DFT results

Within r2SCAN with half a core hole, an O atom (neighbours Ga at 1.83 Å (which has 4 O), Zn at 1.89 Å (4 O), Ga at 1.92 Å (5 O)) in amorphous InGaZnO4 generated with a cooling rate of 270 K/ps (defect-free, quenched sample 8, 1 eV broadening, energy scale calibrated to ZnO's measured peak) (remark: such values missed their lab check; a learned potential made the glass) is found to have an O K-edge onset energy (σ = 0.25 Mb) of 532.60 eV, a centroid energy of the O K-edge absorption spectrum between 528 and 548 eV of 539.32 eV, an oxygen K-edge absorption peak energy (1st of 4 peaks) of 535.9 eV, a hν at the 2nd of 4 O K-edge absorption maxima of 537.5 eV, an O K-edge XAS peak energy E_peak (3rd of 4) of 540.6 eV and an O K-edge XANES peak energy (peak 4 of 4) of 544.2 eV.